Within r²SCAN+rVV10, TiRe(100) on GeAsSe(001) is found to have a shortest nearest-neighbor distance across the interface of 2.42 Å and an interface dipole Δ of -0.368 eV. LaSi on InP(100) was studied in r²SCAN with HSE06 band edges (remark: this method failed a lab check: a barrier's change between two contacts on one III–V crystal; this method failed a lab check: a barrier's change between two nitrides or other such compounds on Si or Ge), where its n-type Schottky barrier height equals 0.483 eV and its p-type Schottky barrier height equals 0.853 eV. Sm(0001) on BaF2(111) was studied in r²SCAN+rVV10 (remark: this method failed a lab check: work of separation), where its interfacial work of separation equals 0.671 J/m². the a-Zr0.8Al0.2O1.9/GaN insulator-semiconductor interface was studied in r2SCAN (remark: a learned potential made the glass), where its dielectric film density equals 4.82 g/cm3 and its high-frequency dielectric constant of the insulator equals 4.13.